Relaxed structures from a DFT study of CoCl2 adsorbed on Co/Si-terminated CoSi(100) precovered with 20.5 Co per nm²

They can include metastable forms and reference structures, such as a clean host or a free molecule. Learned potentials proposed many of the starting structures, and made any amorphous part.

A slab (Cl2Co73Si48, net moment 42.2 μB), relaxed in rev-vdW-DF2 with the first 48 atoms held:
123
Lattice="12.4992 0 0 -3.1248 9.3744 0 0 0 25" pbc="T T F"
Co 0 2.219 6
Co 6.25 2.219 6
Co 3.125 5.344 6
Co 9.374 5.344 6
Co 0 8.469 6
Co 6.25 8.469 6
Si 0.983 0 6.055
Si 7.232 0 6.055
Si 4.107 3.125 6.055
Si 10.357 3.125 6.055
Si 0.983 6.25 6.055
Si 7.232 6.25 6.055
Si 4.687 0.58 6.874
Si 10.937 0.58 6.874
Co 2.468 1.562 6.929
Co 8.718 1.562 6.929
Si 1.562 3.704 6.874
Si 7.812 3.704 6.874
Co -0.657 4.687 6.929
Co 5.593 4.687 6.929
Si -1.562 6.829 6.874
Si 4.687 6.829 6.874
Co 2.468 7.812 6.929
Co 8.718 7.812 6.929
Co 4.687 2.468 8.21
Co 10.937 2.468 8.21
Co 1.562 5.593 8.21
Co 7.812 5.593 8.21
Co -1.562 8.718 8.21
Co 4.687 8.718 8.21
Si 0.58 1.562 8.264
Si 6.829 1.562 8.264
Si 3.704 4.687 8.264
Si 9.954 4.687 8.264
Si 0.58 7.812 8.264
Si 6.829 7.812 8.264
Co 5.344 0 9.139
Co 11.594 0 9.139
Si 3.125 0.983 9.084
Si 9.374 0.983 9.084
Co 2.219 3.125 9.139
Co 8.469 3.125 9.139
Si 0 4.107 9.084
Si 6.25 4.107 9.084
Co -0.906 6.25 9.139
Co 5.344 6.25 9.139
Si 3.125 7.232 9.084
Si 9.374 7.232 9.084
Co 0 2.216 10.423
Co 6.256 2.219 10.426
Co 3.126 5.339 10.425
Co 9.38 5.336 10.425
Co 0.005 8.467 10.424
Co 6.262 8.464 10.412
Si 0.99 -0.001 10.471
Si 7.241 0.003 10.459
Si 4.115 3.127 10.475
Si 10.361 3.124 10.477
Si 7.242 6.241 10.469
Si 0.991 6.253 10.476
Si 4.679 0.575 11.305
Si 10.922 0.573 11.296
Co 2.475 1.561 11.341
Si 1.55 3.706 11.292
Si 7.804 3.691 11.311
Co -0.647 4.687 11.348
Si -1.57 6.823 11.297
Si 4.67 6.807 11.298
Co 8.737 7.803 11.34
Co 8.725 1.559 11.361
Co 5.603 4.685 11.358
Co 2.477 7.809 11.353
Co 4.733 8.693 12.549
Co 4.697 2.472 12.607
Co 10.946 2.462 12.613
Co 1.59 5.599 12.616
Co 7.838 5.582 12.606
Co -1.543 8.715 12.609
Si 0.596 1.515 12.691
Si 6.851 1.509 12.711
Si 9.976 4.635 12.709
Si 3.734 4.651 12.723
Si 0.608 7.771 12.703
Si 6.861 7.75 12.672
Co 5.279 0.026 13.519
Co 2.149 3.136 13.488
Co -0.961 6.261 13.515
Co 5.292 6.275 13.533
Co 8.418 9.372 13.492
Si 3.126 1.031 13.561
Si 9.399 1.016 13.607
Co 8.407 3.141 13.559
Si 0.031 4.162 13.555
Si 6.28 4.158 13.584
Si 3.15 7.323 13.618
Si 9.405 7.268 13.564
Co 0.059 2.242 14.785
Co 6.303 2.23 14.79
Co 9.427 5.337 14.813
Co 3.208 5.403 14.808
Co 6.384 8.392 14.786
Co 0.061 8.468 14.797
Co 4.213 9.276 14.822
Co 4.024 3.114 14.975
Co 10.339 3.08 14.979
Co 7.197 6.144 15.005
Co 0.972 6.242 15.001
Co -2.202 9.32 14.998
Co 2.29 1.667 15.625
Co -0.751 4.775 15.613
Co 5.463 4.753 15.642
Co 8.627 7.828 15.639
Co 10.967 0.749 15.679
Co 4.549 0.892 15.678
Co 8.649 1.642 15.711
Co 1.57 3.945 15.676
Co -1.556 7.031 15.714
Co 2.339 8.019 15.728
Co 4.73 7.017 15.826
Co 7.773 3.906 15.859
Co 6.579 0.698 16.776
Cl 3.591 7.842 17.679
Cl 7.897 2.355 17.754

A slab (Cl2Co73Si48, net moment 42.4 μB), relaxed in rev-vdW-DF2 with the first 48 atoms held:
123
Lattice="12.4992 0 0 -3.1248 9.3744 0 0 0 25" pbc="T T F"
Co 0 2.219 6
Co 6.25 2.219 6
Co 3.125 5.344 6
Co 9.374 5.344 6
Co 0 8.469 6
Co 6.25 8.469 6
Si 0.983 0 6.055
Si 7.232 0 6.055
Si 4.107 3.125 6.055
Si 10.357 3.125 6.055
Si 0.983 6.25 6.055
Si 7.232 6.25 6.055
Si 4.687 0.58 6.874
Si 10.937 0.58 6.874
Co 2.468 1.562 6.929
Co 8.718 1.562 6.929
Si 1.562 3.704 6.874
Si 7.812 3.704 6.874
Co -0.657 4.687 6.929
Co 5.593 4.687 6.929
Si -1.562 6.829 6.874
Si 4.687 6.829 6.874
Co 2.468 7.812 6.929
Co 8.718 7.812 6.929
Co 4.687 2.468 8.21
Co 10.937 2.468 8.21
Co 1.562 5.593 8.21
Co 7.812 5.593 8.21
Co -1.562 8.718 8.21
Co 4.687 8.718 8.21
Si 0.58 1.562 8.264
Si 6.829 1.562 8.264
Si 3.704 4.687 8.264
Si 9.954 4.687 8.264
Si 0.58 7.812 8.264
Si 6.829 7.812 8.264
Co 5.344 0 9.139
Co 11.594 0 9.139
Si 3.125 0.983 9.084
Si 9.374 0.983 9.084
Co 2.219 3.125 9.139
Co 8.469 3.125 9.139
Si 0 4.107 9.084
Si 6.25 4.107 9.084
Co -0.906 6.25 9.139
Co 5.344 6.25 9.139
Si 3.125 7.232 9.084
Si 9.374 7.232 9.084
Co 0.003 2.215 10.425
Co 6.249 2.216 10.421
Co 3.128 5.337 10.425
Co 9.376 5.337 10.424
Co -0.002 8.463 10.422
Co 6.261 8.466 10.421
Si 0.99 0.003 10.481
Si 4.111 3.125 10.477
Si 10.364 3.122 10.476
Si 0.988 6.245 10.471
Si 7.24 6.249 10.472
Si 4.12 9.371 10.46
Si 4.663 0.571 11.298
Si 10.929 0.574 11.305
Co 8.741 1.562 11.347
Si 1.55 3.694 11.301
Si 7.8 3.696 11.304
Co -0.654 4.681 11.347
Si -1.577 6.824 11.296
Si 4.678 6.82 11.291
Co 2.478 7.808 11.336
Co 8.733 7.809 11.347
Co 2.482 1.556 11.362
Co 5.604 4.683 11.354
Si 6.857 1.493 12.633
Co 4.697 2.459 12.614
Co 10.951 2.459 12.621
Co 1.575 5.589 12.603
Co 7.834 5.593 12.607
Co -1.536 8.716 12.62
Co 4.719 8.715 12.586
Si 0.606 1.514 12.71
Si 3.724 4.632 12.713
Si 9.968 4.631 12.708
Si 0.604 7.764 12.687
Si 6.862 7.772 12.696
Co 5.296 0.011 13.495
Co 11.549 0.017 13.522
Co 2.138 3.126 13.505
Co 8.394 3.134 13.544
Co -0.973 6.252 13.5
Co 5.29 6.276 13.495
Si 3.156 7.284 13.541
Si 9.382 1.038 13.621
Si 0.014 4.145 13.562
Si 6.279 4.186 13.591
Si 9.406 7.28 13.568
Si 3.155 1.05 13.665
Co 6.291 2.195 14.683
Co 0.072 2.224 14.826
Co 9.408 5.339 14.806
Co 3.194 5.385 14.795
Co 0.08 8.433 14.777
Co 6.338 8.458 14.795
Co 4.049 3.122 14.958
Co 10.301 3.054 14.985
Co 0.92 6.184 14.986
Co 7.189 6.188 14.992
Co 4.089 9.315 14.958
Co -2.141 9.359 15.013
Co -0.801 4.744 15.629
Co 2.377 7.845 15.611
Co 8.621 7.898 15.619
Co 4.744 0.723 15.719
Co 10.921 0.781 15.713
Co 1.526 3.949 15.681
Co 5.432 4.814 15.669
Co -1.567 7.026 15.687
Co 4.697 7.055 15.719
Co 8.575 1.62 15.754
Co 2.371 1.701 15.797
Co 7.703 3.903 15.808
Co 5.615 2.738 16.832
Cl 3.846 1.422 17.686
Cl 7.747 2.64 17.747

A slab (Cl2Co73Si48, net moment 41.9 μB), relaxed in rev-vdW-DF2 with the first 48 atoms held:
123
Lattice="12.4992 0 0 -3.1248 9.3744 0 0 0 25" pbc="T T F"
Co 0 2.219 6
Co 6.25 2.219 6
Co 3.125 5.344 6
Co 9.374 5.344 6
Co 0 8.469 6
Co 6.25 8.469 6
Si 0.983 0 6.055
Si 7.232 0 6.055
Si 4.107 3.125 6.055
Si 10.357 3.125 6.055
Si 0.983 6.25 6.055
Si 7.232 6.25 6.055
Si 4.687 0.58 6.874
Si 10.937 0.58 6.874
Co 2.468 1.562 6.929
Co 8.718 1.562 6.929
Si 1.562 3.704 6.874
Si 7.812 3.704 6.874
Co -0.657 4.687 6.929
Co 5.593 4.687 6.929
Si -1.562 6.829 6.874
Si 4.687 6.829 6.874
Co 2.468 7.812 6.929
Co 8.718 7.812 6.929
Co 4.687 2.468 8.21
Co 10.937 2.468 8.21
Co 1.562 5.593 8.21
Co 7.812 5.593 8.21
Co -1.562 8.718 8.21
Co 4.687 8.718 8.21
Si 0.58 1.562 8.264
Si 6.829 1.562 8.264
Si 3.704 4.687 8.264
Si 9.954 4.687 8.264
Si 0.58 7.812 8.264
Si 6.829 7.812 8.264
Co 5.344 0 9.139
Co 11.594 0 9.139
Si 3.125 0.983 9.084
Si 9.374 0.983 9.084
Co 2.219 3.125 9.139
Co 8.469 3.125 9.139
Si 0 4.107 9.084
Si 6.25 4.107 9.084
Co -0.906 6.25 9.139
Co 5.344 6.25 9.139
Si 3.125 7.232 9.084
Si 9.374 7.232 9.084
Co -0.002 2.215 10.419
Co 6.257 2.216 10.426
Co 3.122 5.338 10.425
Co 9.38 5.337 10.424
Co 0.01 8.464 10.424
Co 6.246 8.463 10.42
Si 7.24 0.005 10.48
Si 4.116 3.124 10.472
Si 10.362 3.126 10.48
Si 0.987 6.246 10.478
Si 7.24 6.242 10.467
Si -2.13 9.366 10.459
Si 4.686 0.573 11.301
Si 10.912 0.572 11.295
Co 2.495 1.56 11.335
Si 1.544 3.697 11.304
Si 7.804 3.692 11.306
Co 5.596 4.682 11.345
Si -1.57 6.814 11.3
Si 4.668 6.824 11.292
Co 8.73 7.804 11.335
Co 8.734 1.557 11.365
Co -0.643 4.679 11.365
Co 2.477 7.808 11.352
Si 0.608 1.494 12.619
Co 4.714 2.466 12.612
Co 10.959 2.461 12.616
Co 1.573 5.586 12.619
Co 7.828 5.587 12.6
Co -1.538 8.712 12.589
Co 4.707 8.713 12.616
Si 6.864 1.516 12.718
Si 3.715 4.63 12.706
Si 9.976 4.631 12.717
Si 0.603 7.762 12.707
Si 6.85 7.76 12.674
Co 5.304 0.015 13.519
Co 11.545 0.001 13.479
Co 2.15 3.127 13.518
Co 8.401 3.131 13.527
Co 5.271 6.249 13.492
Co -0.971 6.26 13.509
Si 9.395 7.279 13.549
Si 3.151 1.038 13.562
Si 6.265 4.151 13.558
Si 3.153 7.27 13.569
Si 9.417 1.053 13.658
Si 0.02 4.179 13.662
Co 0.089 2.146 14.696
Co 6.32 2.248 14.822
Co 3.15 5.324 14.811
Co 9.449 5.384 14.809
Co 6.315 8.424 14.755
Co 0.085 8.505 14.796
Co 4.029 3.058 15.002
Co 10.366 3.171 14.96
Co 0.952 6.234 14.957
Co 7.164 6.173 14.972
Co -2.203 9.291 14.975
Co 4.114 9.372 15.005
Co 2.337 1.586 15.644
Co 5.445 4.742 15.629
Co 8.582 7.825 15.63
Co 2.379 7.918 15.615
Co 10.981 0.712 15.691
Co 4.687 0.799 15.715
Co 7.773 3.963 15.701
Co 4.678 7.026 15.677
Co -1.59 7.112 15.692
Co 8.622 1.725 15.757
Co 1.489 3.823 15.789
Co -0.791 4.913 15.804
Co -0.724 2.685 16.804
Cl 10.051 1.368 17.648
Cl 0.413 4.392 17.756

A slab (Cl2Co73Si48, net moment 41.9 μB), relaxed in rev-vdW-DF2 with the first 48 atoms held:
123
Lattice="12.4992 0 0 -3.1248 9.3744 0 0 0 25" pbc="T T F"
Co 0 2.219 6
Co 6.25 2.219 6
Co 3.125 5.344 6
Co 9.374 5.344 6
Co 0 8.469 6
Co 6.25 8.469 6
Si 0.983 0 6.055
Si 7.232 0 6.055
Si 4.107 3.125 6.055
Si 10.357 3.125 6.055
Si 0.983 6.25 6.055
Si 7.232 6.25 6.055
Si 4.687 0.58 6.874
Si 10.937 0.58 6.874
Co 2.468 1.562 6.929
Co 8.718 1.562 6.929
Si 1.562 3.704 6.874
Si 7.812 3.704 6.874
Co -0.657 4.687 6.929
Co 5.593 4.687 6.929
Si -1.562 6.829 6.874
Si 4.687 6.829 6.874
Co 2.468 7.812 6.929
Co 8.718 7.812 6.929
Co 4.687 2.468 8.21
Co 10.937 2.468 8.21
Co 1.562 5.593 8.21
Co 7.812 5.593 8.21
Co -1.562 8.718 8.21
Co 4.687 8.718 8.21
Si 0.58 1.562 8.264
Si 6.829 1.562 8.264
Si 3.704 4.687 8.264
Si 9.954 4.687 8.264
Si 0.58 7.812 8.264
Si 6.829 7.812 8.264
Co 5.344 0 9.139
Co 11.594 0 9.139
Si 3.125 0.983 9.084
Si 9.374 0.983 9.084
Co 2.219 3.125 9.139
Co 8.469 3.125 9.139
Si 0 4.107 9.084
Si 6.25 4.107 9.084
Co -0.906 6.25 9.139
Co 5.344 6.25 9.139
Si 3.125 7.232 9.084
Si 9.374 7.232 9.084
Co -0.003 2.213 10.42
Co 6.26 2.214 10.424
Co 3.122 5.34 10.418
Co 9.382 5.341 10.426
Co 0.006 8.461 10.424
Co 6.247 8.462 10.424
Si 4.12 3.116 10.459
Si 10.365 3.13 10.48
Si 7.241 6.249 10.472
Si 0.988 6.252 10.481
Si -2.135 9.368 10.467
Si 4.112 9.371 10.478
Si 4.68 0.565 11.3
Si 10.918 0.574 11.292
Co 2.48 1.555 11.334
Si 1.537 3.697 11.295
Si 7.811 3.698 11.301
Co 5.621 4.685 11.335
Si -1.57 6.817 11.307
Si 4.668 6.822 11.305
Co 8.721 7.807 11.344
Co 8.727 1.559 11.352
Co -0.641 4.682 11.365
Co 2.481 7.805 11.365
Co 4.711 2.463 12.589
Co 10.957 2.463 12.616
Si 3.733 4.619 12.618
Co 1.584 5.587 12.618
Co 7.839 5.59 12.612
Co -1.546 8.712 12.599
Co 4.698 8.711 12.62
Si 0.6 1.51 12.673
Si 6.852 1.513 12.707
Si 9.989 4.641 12.719
Si 0.602 7.756 12.717
Si 6.84 7.755 12.706
Co 5.279 0.011 13.51
Co 11.521 0 13.492
Si 3.145 1.03 13.548
Co 2.171 3.126 13.48
Co 8.429 3.139 13.519
Co -0.973 6.257 13.527
Co 5.276 6.252 13.518
Si 9.403 1.02 13.569
Si 6.277 4.162 13.561
Si 9.391 7.277 13.557
Si 0.043 4.178 13.66
Si 3.145 7.304 13.664
Co 3.212 5.269 14.695
Co 0.066 2.173 14.755
Co 6.334 2.255 14.795
Co 9.447 5.374 14.824
Co 6.275 8.448 14.811
Co 0.075 8.51 14.81
Co 4.046 3.041 14.975
Co 10.365 3.124 15.005
Co 7.155 6.181 15.002
Co 0.99 6.298 14.96
Co -2.209 9.296 14.971
Co 4.079 9.36 14.955
Co 2.333 1.574 15.63
Co 8.63 1.67 15.615
Co 5.459 4.712 15.642
Co 8.569 7.869 15.628
Co 10.928 0.777 15.678
Co 4.659 0.864 15.695
Co 1.607 3.834 15.692
Co 7.812 3.924 15.715
Co -1.601 7.088 15.704
Co -0.75 4.85 15.758
Co 4.614 6.946 15.79
Co 2.335 8.041 15.803
Co 2.4 5.813 16.802
Cl 0.685 4.49 17.652
Cl 3.535 7.519 17.755

A slab (Cl2Co73Si48, net moment 41.9 μB), relaxed in rev-vdW-DF2 with the first 48 atoms held:
123
Lattice="12.4992 0 0 -3.1248 9.3744 0 0 0 25" pbc="T T F"
Co 0 2.219 6
Co 6.25 2.219 6
Co 3.125 5.344 6
Co 9.374 5.344 6
Co 0 8.469 6
Co 6.25 8.469 6
Si 0.983 0 6.055
Si 7.232 0 6.055
Si 4.107 3.125 6.055
Si 10.357 3.125 6.055
Si 0.983 6.25 6.055
Si 7.232 6.25 6.055
Si 4.687 0.58 6.874
Si 10.937 0.58 6.874
Co 2.468 1.562 6.929
Co 8.718 1.562 6.929
Si 1.562 3.704 6.874
Si 7.812 3.704 6.874
Co -0.657 4.687 6.929
Co 5.593 4.687 6.929
Si -1.562 6.829 6.874
Si 4.687 6.829 6.874
Co 2.468 7.812 6.929
Co 8.718 7.812 6.929
Co 4.687 2.468 8.21
Co 10.937 2.468 8.21
Co 1.562 5.593 8.21
Co 7.812 5.593 8.21
Co -1.562 8.718 8.21
Co 4.687 8.718 8.21
Si 0.58 1.562 8.264
Si 6.829 1.562 8.264
Si 3.704 4.687 8.264
Si 9.954 4.687 8.264
Si 0.58 7.812 8.264
Si 6.829 7.812 8.264
Co 5.344 0 9.139
Co 11.594 0 9.139
Si 3.125 0.983 9.084
Si 9.374 0.983 9.084
Co 2.219 3.125 9.139
Co 8.469 3.125 9.139
Si 0 4.107 9.084
Si 6.25 4.107 9.084
Co -0.906 6.25 9.139
Co 5.344 6.25 9.139
Si 3.125 7.232 9.084
Si 9.374 7.232 9.084
Co 0.01 2.215 10.424
Co 6.246 2.213 10.42
Co 3.132 5.341 10.426
Co 9.372 5.34 10.418
Co -0.003 8.463 10.425
Co 6.255 8.462 10.424
Si 4.115 3.13 10.48
Si 10.369 3.116 10.459
Si 0.991 6.249 10.472
Si 7.237 6.252 10.481
Si -2.138 9.371 10.478
Si 4.115 9.368 10.468
Si 4.668 0.575 11.292
Si 10.929 0.565 11.3
Co 8.729 1.556 11.335
Si 1.561 3.699 11.301
Si 7.786 3.697 11.295
Co -0.63 4.686 11.335
Si -1.582 6.823 11.304
Si 4.679 6.817 11.306
Co 2.471 7.807 11.345
Co 2.477 1.559 11.353
Co 5.608 4.682 11.366
Co 8.73 7.805 11.365
Co 4.707 2.464 12.617
Co 10.96 2.463 12.59
Si 9.982 4.619 12.619
Co 1.588 5.59 12.613
Co 7.834 5.587 12.617
Co -1.552 8.711 12.62
Co 4.703 8.712 12.6
Si 0.603 1.513 12.708
Si 6.849 1.51 12.674
Si 3.738 4.641 12.72
Si 0.59 7.755 12.706
Si 6.851 7.756 12.718
Co 5.271 0 13.492
Co 11.528 0.012 13.511
Si 9.394 1.031 13.549
Co 2.178 3.14 13.52
Co 8.419 3.127 13.479
Co -0.975 6.253 13.518
Co 5.276 6.257 13.527
Si 3.152 1.021 13.57
Si 0.026 4.163 13.562
Si 3.14 7.276 13.559
Si 6.291 4.179 13.659
Si 9.394 7.306 13.664
Co 9.464 5.271 14.697
Co 6.314 2.176 14.755
Co 0.083 2.257 14.797
Co 3.195 5.374 14.824
Co 0.025 8.449 14.812
Co 6.321 8.51 14.808
Co 10.295 3.043 14.974
Co 4.113 3.122 15.006
Co 0.903 6.183 15.003
Co 7.24 6.297 14.96
Co 4.038 9.299 14.973
Co -2.172 9.36 14.957
Co 8.581 1.577 15.631
Co 2.378 1.67 15.616
Co -0.787 4.711 15.645
Co 2.322 7.867 15.631
Co 4.677 0.777 15.679
Co 10.907 0.865 15.694
Co 7.855 3.838 15.691
Co 1.562 3.925 15.717
Co 4.648 7.089 15.703
Co 5.497 4.849 15.758
Co -1.641 6.951 15.789
Co 8.58 8.04 15.803
Co 8.65 5.814 16.803
Cl 6.931 4.493 17.649
Cl 9.783 7.524 17.756

A slab (Co72Si48, net moment 41.3 μB), relaxed in rev-vdW-DF2 with the first 48 atoms held:
120
Lattice="12.4992 0 0 -3.1248 9.3744 0 0 0 25" pbc="T T F"
Co 0 2.219 6
Co 6.25 2.219 6
Co 3.125 5.344 6
Co 9.374 5.344 6
Co 0 8.469 6
Co 6.25 8.469 6
Si 0.983 0 6.055
Si 7.232 0 6.055
Si 4.107 3.125 6.055
Si 10.357 3.125 6.055
Si 0.983 6.25 6.055
Si 7.232 6.25 6.055
Si 4.687 0.58 6.874
Si 10.937 0.58 6.874
Co 2.468 1.562 6.929
Co 8.718 1.562 6.929
Si 1.562 3.704 6.874
Si 7.812 3.704 6.874
Co -0.657 4.687 6.929
Co 5.593 4.687 6.929
Si -1.562 6.829 6.874
Si 4.687 6.829 6.874
Co 2.468 7.812 6.929
Co 8.718 7.812 6.929
Co 4.687 2.468 8.21
Co 10.937 2.468 8.21
Co 1.562 5.593 8.21
Co 7.812 5.593 8.21
Co -1.562 8.718 8.21
Co 4.687 8.718 8.21
Si 0.58 1.562 8.264
Si 6.829 1.562 8.264
Si 3.704 4.687 8.264
Si 9.954 4.687 8.264
Si 0.58 7.812 8.264
Si 6.829 7.812 8.264
Co 5.344 0 9.139
Co 11.594 0 9.139
Si 3.125 0.983 9.084
Si 9.374 0.983 9.084
Co 2.219 3.125 9.139
Co 8.469 3.125 9.139
Si 0 4.107 9.084
Si 6.25 4.107 9.084
Co -0.906 6.25 9.139
Co 5.344 6.25 9.139
Si 3.125 7.232 9.084
Si 9.374 7.232 9.084
Co 0.003 2.215 10.424
Co 6.253 2.215 10.424
Co 3.128 5.34 10.424
Co 9.378 5.34 10.424
Co 0.003 8.465 10.424
Co 6.253 8.465 10.424
Si 0.989 -0.001 10.474
Si 7.239 -0.001 10.474
Si 4.114 3.124 10.474
Si 10.363 3.124 10.474
Si 0.989 6.249 10.474
Si 7.239 6.249 10.474
Si 4.676 0.573 11.297
Si 10.926 0.573 11.296
Co 2.479 1.558 11.347
Co 8.728 1.558 11.347
Si 1.552 3.698 11.296
Si 7.801 3.698 11.297
Co -0.647 4.682 11.346
Co 5.604 4.682 11.347
Si -1.573 6.823 11.297
Si 4.676 6.823 11.297
Co 2.479 7.807 11.347
Co 8.728 7.807 11.347
Co 4.709 2.465 12.609
Co 10.959 2.464 12.609
Co 1.585 5.589 12.609
Co 7.834 5.589 12.609
Co -1.54 8.714 12.609
Co 4.71 8.714 12.609
Si 0.606 1.514 12.707
Si 6.855 1.514 12.707
Si 3.73 4.64 12.707
Si 9.98 4.639 12.707
Si 0.605 7.764 12.708
Si 6.855 7.764 12.707
Co 5.29 0.006 13.507
Co 11.541 0.006 13.504
Co 2.166 3.131 13.504
Co 8.416 3.131 13.506
Co -0.96 6.255 13.506
Co 5.291 6.255 13.505
Si 3.153 1.024 13.566
Si 9.403 1.024 13.565
Si 0.029 4.148 13.566
Si 6.279 4.148 13.566
Si 3.154 7.274 13.565
Si 9.403 7.273 13.565
Co 0.08 2.228 14.813
Co 6.327 2.231 14.814
Co 3.203 5.356 14.815
Co 9.451 5.356 14.814
Co 0.077 8.48 14.815
Co 6.329 8.479 14.814
Co 4.061 3.057 14.996
Co 10.313 3.057 14.995
Co 0.937 6.182 14.995
Co 7.186 6.181 14.995
Co -2.188 9.306 14.995
Co 4.063 9.306 14.995
Co 2.356 1.613 15.636
Co 8.606 1.615 15.635
Co -0.769 4.741 15.636
Co 5.483 4.737 15.636
Co 2.357 7.864 15.635
Co 8.607 7.862 15.635
Co 4.7 0.779 15.711
Co 10.949 0.779 15.708
Co 1.573 3.904 15.708
Co 7.826 3.904 15.711
Co -1.549 7.028 15.711
Co 4.7 7.029 15.709
